## CuV2O6 in P-1
r2SCAN shifted to the HSE06 gap results
E_onset (direct absorption, α = 1/μm): 3.76 eV
calculated absorption onset relative to the band gap: 0.44 eV
E_onset (direct absorption, α = 10/μm): 4.29 eV
direct absorption coefficient at 589 nm: 0.00 per μm
ideal solar cell efficiency η (thickness L = 0.5 μm, direct absorption): 0.3 %

## YDyRb2S4 in P2/m, No. 10
r2SCAN+rVV10 shifted to the HSE06 gap results
remark: 4f levels left out
E_onset (direct absorption, α = 1/μm): 3.87 eV
calculated absorption onset relative to the band gap: 0.65 eV
E_onset (direct absorption, α = 10/μm): 3.94 eV
direct absorption coefficient at 589 nm: 0.00 per μm
ideal solar cell efficiency η (thickness L = 0.5 μm, direct absorption): 0.1 %

## CsPaWO6 in Imma
r2SCAN shifted to the HSE06 gap results
E_onset (direct absorption, α = 1/μm): 4.05 eV
calculated absorption onset relative to the band gap: 0.66 eV
E_onset (direct absorption, α = 10/μm): 4.30 eV
direct absorption coefficient at 589 nm: 0.00 per μm
ideal solar cell efficiency η (thickness L = 0.5 μm, direct absorption): 0.3 %

## Mo2TlKO8 in P-3m1, No. 164
r2SCAN shifted to the HSE06 gap results
E_onset (direct absorption, α = 1/μm): 4.84 eV
calculated absorption onset relative to the band gap: 0.15 eV
E_onset (direct absorption, α = 10/μm): 5.21 eV
direct absorption coefficient at 589 nm: 0.00 per μm
ideal solar cell efficiency η (thickness L = 0.5 μm, direct absorption): 0.0 %

## C14H13F3O5 in P-1, No. 2
r2SCAN+rVV10 shifted to the HSE06 gap results
E_onset (direct absorption, α = 1/μm): 4.96 eV
calculated absorption onset relative to the band gap: 0.02 eV
E_onset (direct absorption, α = 10/μm): 5.11 eV
direct absorption coefficient at 589 nm: 0.00 per μm
ideal solar cell efficiency η (thickness L = 0.5 μm, direct absorption): 0.0 %

## SrNaRbCl4 in P21/m, No. 11
r2SCAN+rVV10 shifted to the HSE06 gap results
E_onset (direct absorption, α = 1/μm): 6.14 eV
calculated absorption onset relative to the band gap: 0.09 eV
E_onset (direct absorption, α = 10/μm): 7.23 eV
direct absorption coefficient at 589 nm: 0.00 per μm
ideal solar cell efficiency η (thickness L = 0.5 μm, direct absorption): 0.0 %

## C15H12O5 in P-1
r2SCAN+rVV10 shifted to the HSE06 gap results
E_onset (direct absorption, α = 1/μm): 3.27 eV
calculated absorption onset relative to the band gap: 0.03 eV
E_onset (direct absorption, α = 10/μm): 3.30 eV
direct absorption coefficient at 589 nm: 0.00 per μm
ideal solar cell efficiency η (thickness L = 0.5 μm, direct absorption): 2.4 %

## Ba3AlSe4Cl in Pnma
r2SCAN+rVV10 shifted to the HSE06 gap results
E_onset (direct absorption, α = 1/μm): 4.13 eV
calculated absorption onset relative to the band gap: 0.35 eV
E_onset (direct absorption, α = 10/μm): 4.47 eV
direct absorption coefficient at 589 nm: 0.00 per μm
ideal solar cell efficiency η (thickness L = 0.5 μm, direct absorption): 0.0 %

## Mn2LiF7 in C2/c, No. 15
r2SCAN+U shifted to the HSE06 gap results
E_onset (direct absorption, α = 1/μm): 3.39 eV
calculated absorption onset relative to the band gap: 0.06 eV
E_onset (direct absorption, α = 10/μm): 3.81 eV
direct absorption coefficient at 589 nm: 0.00 per μm
ideal solar cell efficiency η (thickness L = 0.5 μm, direct absorption): 1.7 %

## CaAlIO6 in P-31c
r2SCAN shifted to the HSE06 gap results
E_onset (direct absorption, α = 1/μm): 5.41 eV
calculated absorption onset relative to the band gap: 0.35 eV
E_onset (direct absorption, α = 10/μm): 5.75 eV
direct absorption coefficient at 589 nm: 0.00 per μm
ideal solar cell efficiency η (thickness L = 0.5 μm, direct absorption): 0.0 %

## ThTlBr5 in Immm, No. 71
r2SCAN+rVV10 shifted to the HSE06 gap results
E_onset (direct absorption, α = 1/μm): 4.49 eV
calculated absorption onset relative to the band gap: 0.54 eV
E_onset (direct absorption, α = 10/μm): 4.97 eV
direct absorption coefficient at 589 nm: 0.00 per μm
ideal solar cell efficiency η (thickness L = 0.5 μm, direct absorption): 0.0 %

## Gd2TiMoO8 in I-4
r2SCAN shifted to the HSE06 gap results
E_onset (direct absorption, α = 1/μm): 3.96 eV
calculated absorption onset relative to the band gap: 0.10 eV
E_onset (direct absorption, α = 10/μm): 4.15 eV
direct absorption coefficient at 589 nm: 0.00 per μm
ideal solar cell efficiency η (thickness L = 0.5 μm, direct absorption): 0.0 %

## NaAtO3 in Pnma
r2SCAN shifted to the HSE06 gap results
E_onset (direct absorption, α = 1/μm): 5.01 eV
calculated absorption onset relative to the band gap: 0.22 eV
E_onset (direct absorption, α = 10/μm): 5.10 eV
direct absorption coefficient at 589 nm: 0.00 per μm
ideal solar cell efficiency η (thickness L = 0.5 μm, direct absorption): 0.0 %

## barium metaniobate in P4/m, No. 83
r2SCAN shifted to the HSE06 gap results
E_onset (direct absorption, α = 1/μm): 3.93 eV
calculated absorption onset relative to the band gap: 0.71 eV
E_onset (direct absorption, α = 10/μm): 4.20 eV
direct absorption coefficient at 589 nm: 0.00 per μm
ideal solar cell efficiency η (thickness L = 0.5 μm, direct absorption): 0.1 %

## Rb2SnI6O18 in R-3, No. 148
r2SCAN shifted to the HSE06 gap results
E_onset (direct absorption, α = 1/μm): 4.77 eV
calculated absorption onset relative to the band gap: 0.18 eV
E_onset (direct absorption, α = 10/μm): 4.87 eV
direct absorption coefficient at 589 nm: 0.00 per μm
ideal solar cell efficiency η (thickness L = 0.5 μm, direct absorption): 0.0 %

## C18H17N3O2 in P-1
r2SCAN+rVV10 shifted to the HSE06 gap results
E_onset (direct absorption, α = 1/μm): 3.22 eV
calculated absorption onset relative to the band gap: 0.01 eV
E_onset (direct absorption, α = 10/μm): 3.22 eV
direct absorption coefficient at 589 nm: 0.00 per μm
ideal solar cell efficiency η (thickness L = 0.5 μm, direct absorption): 1.9 %

## C24H22Cl6N6O4Zn in C2, No. 5
r2SCAN+rVV10 shifted to the HSE06 gap results
E_onset (direct absorption, α = 1/μm): 5.22 eV
calculated absorption onset relative to the band gap: 0.01 eV
E_onset (direct absorption, α = 10/μm): 5.22 eV
direct absorption coefficient at 589 nm: 0.00 per μm
ideal solar cell efficiency η (thickness L = 0.5 μm, direct absorption): 0.0 %

## HgLiCsS2 in Cmme, No. 67
r2SCAN+rVV10 shifted to the HSE06 gap results
E_onset (direct absorption, α = 1/μm): 3.83 eV
calculated absorption onset relative to the band gap: 0.34 eV
E_onset (direct absorption, α = 10/μm): 4.06 eV
direct absorption coefficient at 589 nm: 0.00 per μm
ideal solar cell efficiency η (thickness L = 0.5 μm, direct absorption): 0.3 %

## Cs2PoO3 in P-3, No. 147
r2SCAN+rVV10 shifted to the HSE06 gap results
E_onset (direct absorption, α = 1/μm): 4.69 eV
calculated absorption onset relative to the band gap: 0.20 eV
E_onset (direct absorption, α = 10/μm): 4.88 eV
direct absorption coefficient at 589 nm: 0.00 per μm
ideal solar cell efficiency η (thickness L = 0.5 μm, direct absorption): 0.0 %

## cobalt(III) phosphate in P21, No. 4
r2SCAN+U shifted to the HSE06 gap results
E_onset (direct absorption, α = 1/μm): 3.03 eV
calculated absorption onset relative to the band gap: 0.03 eV
E_onset (direct absorption, α = 10/μm): 3.08 eV
direct absorption coefficient at 589 nm: 0.00 per μm
ideal solar cell efficiency η (thickness L = 0.5 μm, direct absorption): 4.2 %

## Lu2BaO4 in Cmcm, No. 63
r2SCAN shifted to the HSE06 gap results
E_onset (direct absorption, α = 1/μm): 5.08 eV
calculated absorption onset relative to the band gap: 0.71 eV
E_onset (direct absorption, α = 10/μm): 6.03 eV
direct absorption coefficient at 589 nm: 0.00 per μm
ideal solar cell efficiency η (thickness L = 0.5 μm, direct absorption): 0.0 %

## lithium tetrafluoronickelate(II) in Imma, No. 74
r2SCAN+U shifted to the HSE06 gap results
E_onset (direct absorption, α = 1/μm): 6.45 eV
calculated absorption onset relative to the band gap: 0.10 eV
E_onset (direct absorption, α = 10/μm): 8.20 eV
direct absorption coefficient at 589 nm: 0.00 per μm
ideal solar cell efficiency η (thickness L = 0.5 μm, direct absorption): 0.0 %

## TiSi2O6 in Pbca, No. 61
r2SCAN shifted to the HSE06 gap results
E_onset (direct absorption, α = 1/μm): 5.26 eV
calculated absorption onset relative to the band gap: 0.08 eV
E_onset (direct absorption, α = 10/μm): 5.36 eV
direct absorption coefficient at 589 nm: 0.00 per μm
ideal solar cell efficiency η (thickness L = 0.5 μm, direct absorption): 0.0 %

## Zr2Rb5F13 in C2/m, No. 12
r2SCAN shifted to the HSE06 gap results
E_onset (direct absorption, α = 1/μm): 8.68 eV
calculated absorption onset relative to the band gap: 0.23 eV
E_onset (direct absorption, α = 10/μm): 9.19 eV
direct absorption coefficient at 589 nm: 0.00 per μm
ideal solar cell efficiency η (thickness L = 0.5 μm, direct absorption): 0.0 %

## Ce2SCl4 in C2/c, No. 15
r2SCAN+U shifted to the HSE06 gap results
E_onset (direct absorption, α = 1/μm): 4.14 eV
calculated absorption onset relative to the band gap: 0.02 eV
E_onset (direct absorption, α = 10/μm): 5.58 eV
direct absorption coefficient at 589 nm: 0.00 per μm
ideal solar cell efficiency η (thickness L = 0.5 μm, direct absorption): 0.0 %

## Nd3S2Br5 in Pnma, No. 62
r2SCAN+rVV10 shifted to the HSE06 gap results
remark: 4f levels left out
E_onset (direct absorption, α = 1/μm): 3.96 eV
calculated absorption onset relative to the band gap: 0.07 eV
E_onset (direct absorption, α = 10/μm): 4.22 eV
direct absorption coefficient at 589 nm: 0.00 per μm
ideal solar cell efficiency η (thickness L = 0.5 μm, direct absorption): 0.0 %

## CaCdSi2O6 in P-1
r2SCAN shifted to the HSE06 gap results
E_onset (direct absorption, α = 1/μm): 5.98 eV
calculated absorption onset relative to the band gap: 0.66 eV
E_onset (direct absorption, α = 10/μm): 6.86 eV
direct absorption coefficient at 589 nm: 0.00 per μm
ideal solar cell efficiency η (thickness L = 0.5 μm, direct absorption): 0.0 %

## apatite-type Pb5P3O12F
r2SCAN shifted to the HSE06 gap + spin-orbit coupling results
E_onset (direct absorption, α = 1/μm): 4.72 eV
calculated absorption onset relative to the band gap: 0.17 eV
E_onset (direct absorption, α = 10/μm): 5.01 eV
direct absorption coefficient at 589 nm: 0.00 per μm
ideal solar cell efficiency η (thickness L = 0.5 μm, direct absorption): 0.0 %

## Ba2MoO5 in I4mm
r2SCAN shifted to the HSE06 gap results
E_onset (direct absorption, α = 1/μm): 4.66 eV
calculated absorption onset relative to the band gap: 0.17 eV
E_onset (direct absorption, α = 10/μm): 5.03 eV
direct absorption coefficient at 589 nm: 0.00 per μm
ideal solar cell efficiency η (thickness L = 0.5 μm, direct absorption): 0.0 %

## C12H12I3N2Sb in P-1, No. 2
r2SCAN+rVV10 shifted to the HSE06 gap results
E_onset (direct absorption, α = 1/μm): 3.04 eV
calculated absorption onset relative to the band gap: 0.12 eV
E_onset (direct absorption, α = 10/μm): 3.13 eV
direct absorption coefficient at 589 nm: 0.00 per μm
ideal solar cell efficiency η (thickness L = 0.5 μm, direct absorption): 4.2 %

## Ni3Ba2F10 in C2/m, No. 12
r2SCAN+U shifted to the HSE06 gap results
E_onset (direct absorption, α = 1/μm): 6.28 eV
calculated absorption onset relative to the band gap: 0.15 eV
E_onset (direct absorption, α = 10/μm): 6.81 eV
direct absorption coefficient at 589 nm: 0.00 per μm
ideal solar cell efficiency η (thickness L = 0.5 μm, direct absorption): 0.0 %

## MgSnO3 in Pnma
r2SCAN shifted to the HSE06 gap results
E_onset (direct absorption, α = 1/μm): 4.09 eV
calculated absorption onset relative to the band gap: 0.10 eV
E_onset (direct absorption, α = 10/μm): 4.96 eV
direct absorption coefficient at 589 nm: 0.00 per μm
ideal solar cell efficiency η (thickness L = 0.5 μm, direct absorption): 0.0 %